DFT results

Cu2 P1, (111) film, approx. thickness 12 Å, Pd instead of the outermost Cu / PBEsol / work function: 4.53 eV
ordered Cd₀.₅Zn₀.₅Te [C2], Ag(Cd) (site 2 of 3), substituted fraction x = 1/9 / SG4 / substitution energy E_sub: 1.11 eV
Co3 La2 Pt6 Rh1 [C2/m] / SevenNet-0 (machine-learned potential) (remark: not the ground state) / v_t (polycrystal): 1.903 km/s / elastic-constant Debye temperature T_D: 244.4 K
Ir4Co [R-3m], (10-11) surface, 9.3 Å film / r2SCAN (remark: doubtful) / surface energy per unit area: 2.93 J m-2
MgBi2O6 [P42/mnm], Au substituting for Bi, 1 in 8 / r2SCAN / calculated widest gap in the density of states around E_F: 0.337 eV / calculated E_LUMO − E_HOMO: 0.337 eV [lab value: undoped MgBi2O6 (P42/mnm): optical gap 1.61 eV (diffuse reflectance)]
Cu1 Mg3 Rh2 [P4/mmm] / PBEsol / minimum optical phonon frequency ω_min at the Γ point (imaginary modes negative): 104.7 cm-1
Fe1 Si1 Ti1(010) surface [Pnma], film thickness 7.7 Å / PBEsol / surface energy per unit area: 2.92 J m-2
ordered In₀.₂Al₀.₆Ga₀.₂Sb [Cm] / HSE06 (remark: doubtful: it includes the strain energy of another functional's geometry) / energy of mixing ΔE_mix (reference states: InAl₄Sb₅ and InGa₄Sb₅, both in space group Imm2): 1.001 meV/atom
Al4 Co3(0001) surface [R-3m], film thickness 19.2 Å / HSE06 / work function: 4.42 eV
Au4 Si1 [C222₁] / MACE-MPA-0 (machine-learned potential) (remark: doubtful) / cell volume per atom: 18.9 A^3/atom
Sc1 Se7 Y4 [Cm], S(Se) (site 5 of 7), substituted fraction x = 1/21 / HSE06 / density of states within about 0.4 eV of the Fermi energy: 0.143 states/eV per atom
ScAgAs2, (101) film, about 11 Å thick (on the ordered crystal's own axes), with Pd for the outermost Ag / HSE06 / calculated energy band gap: 0.00 eV